| Crystal | Symmetry | Theory | Net moment [μB/atom] |
|---|---|---|---|
| EuFeOSe | P4/nmm | DFT (r2SCAN) | 0.75 |
| Zr2MoAl3 | R-3m | DFT (r2SCAN) | 0.06 |